Calculated properties

GGA-PBEsol run on Sn2Si3C4Ge [P3m1], +0.5% uniaxial strain along [11-20] (remark: without LO-TO splitting) finished: maximum zone-center phonon frequency (no LO-TO splitting) = 801 cm⁻¹
PET-OMat-S (machine-learned potential) run on La4Ag3Zn [P4/mmm], at 8 GPa (remark: without LO-TO splitting) finished: maximum zone-center phonon frequency (no LO-TO splitting) = 146 cm⁻¹